Computed values

Crystal; Case; Functional; Remark; Result
C on Si's site near the interface of SiO2 on the polar faces of 4H-SiC; 2.1 Å into the amorphous SiO2 from interface 1, the Si face, (0001), of 4H-SiC against SiO2, at a site bonded to 4 O; HSE06; one site in one model; "net spin moment of the cell at charge 0 0.00 Bohr magnetons; nearest-neighbor distance of the C atom, to O, charge state 0 1.198 angstrom; IAO charge on the carbon atom (q = 0) 0.74 e"
oxygen interstitial close to the amorphous Hf0.5Zr0.5O2/amorphous SiO2 interface; interface 1, 4.0 Å into a-Hf0.5Zr0.5O2, bonds to 3 Hf + 1 O (q = +2) and to 1 Hf + 1 Si (q = -2); HSE06; "one site in one model; its depth differs with its charge"; "net spin moment of the cell at charge -1 1 Bohr magnetons; nearest-neighbor distance of the O atom, to Si, charge state -1 1.581 angstrom; IAO charge on the oxygen atom (q = -1) -0.86 e; maximum on-site spin moment from Hirshfeld partitioning, on O, charge state -1 0.59 Bohr magnetons"
gallium on the hafnium site near the interface of a-HfO2 on a-InGaZnO4; 0.6 Å from interface 2 in a-HfO2, coordinated by 8 O; HSE06; one site in one model; "net spin moment of the cell at charge 0 1 Bohr magnetons; nearest-neighbor distance of the Ga atom, to O, charge state 0 1.889 angstrom; IAO charge on the gallium atom (q = 0) 1.03 e; maximum on-site spin moment from Hirshfeld partitioning, on O, charge state 0 0.49 Bohr magnetons"
Mg on Hf's site near the interface of amorphous HfO2 on amorphous SiO2; 0.2 Å into the amorphous SiO2 from interface 2, at a site bonded to 7 O; HSE06; one site in one model; "net spin moment of the cell at charge -2 0.00 Bohr magnetons; nearest-neighbor distance of the Mg atom, to O, charge state -2 1.912 angstrom; IAO charge on the magnesium atom (q = -2) 1.66 e"
vacant Ga site near the interface of pseudomorphic Al0.5Ga0.5N on GaN(0001); 3.5 Å deep in Al0.5Ga0.5N, from interface 2 (N-polar (000-1) GaN against Al0.5Ga0.5N), 4-fold N coordinated; HSE06; one site in one model; "net spin moment of the cell at charge -3 0.00 Bohr magnetons; shortest N–N internuclear distance across the vacancy with defect charge q = -3 3.55 angstrom"
oxygen interstitial close to the amorphous HfO2/amorphous Al2O3 interface; 0.9 Å into the amorphous HfO2 from interface 1, bonded to 1 Hf + 1 O at charge +2, bonded to 2 Al + 1 Hf at charge -2; HSE06; one site in one model; "net spin moment of the cell at charge +1 1 Bohr magnetons; minimum bond length at the O atom (O–O bond), charge state +1 1.299 angstrom; IAO charge on the oxygen atom (q = +1) -0.15 e; maximum on-site spin moment from Hirshfeld partitioning, on O, charge state +1 0.47 Bohr magnetons"
a Si vacancy near the interface of Si2N2O on Si(001); 2.3 Å into the Si from interface 1, at a site bonded to 4 Si; HSE06; one site in one model; "net spin moment of the cell at charge -1 1 Bohr magnetons; shortest Si–Si internuclear distance across the vacancy with defect charge q = -1 2.58 angstrom; maximum on-site spin moment from Hirshfeld partitioning, on Si, charge state -1 0.43 Bohr magnetons"
O vacancy next to 2 substitutional N on 2 neighboring O sites, near the interface of amorphous SiO2 on amorphous InGaZnO4; distance from interface 1 into the amorphous SiO2: 0.3 Å; HSE06; "one site in one model; involves a charge at which two N have bonded as N2 or its anion"; net spin moment of the cell at charge +2 0.00 Bohr magnetons